PBEsol gives Y3NiIn2Al3 in P-62m a bulk modulus of 84 GPa.
PET-OMAD-S (machine-learned potential) gives ScHf2Ir3 in P4/mmm a bulk modulus of 180 GPa.
HSE06 predicts that MnPb2 in I4/mcm (remark: not the ground state) has a bulk modulus of 44 GPa.
SevenNet-0 (machine-learned potential) gives NbPd2Al in P4/mmm a bulk modulus of 137 GPa.
PET-OMat-S (machine-learned potential) predicts that Al2CO in I-42d has a bulk modulus of 149 GPa.
PET-MAD-S 1.6 (machine-learned potential) predicts that NbMo5 in P4/mmm has a bulk modulus of 168 GPa.
PET-OMat-S (machine-learned potential) predicts that Ti2Ru3Sn in P-3m1 has a bulk modulus of 197 GPa.
PBEsol predicts that Ti5WIn2 in I4/mmm has a bulk modulus of 129 GPa.
SevenNet-l3i5 (machine-learned potential) gives Pt2NiSi6 in P-3m1 a bulk modulus of 139 GPa.
PET-OMat-S (machine-learned potential) predicts that K2NaRbAg2Bi2 in Pm has a bulk modulus of 15 GPa.
r2SCAN predicts that Sn3PbO6 in R3 has a bulk modulus of 27 GPa.
MACE-MPA-0 (machine-learned potential) gives MgCu3B in Pm-3m a bulk modulus of 99 GPa.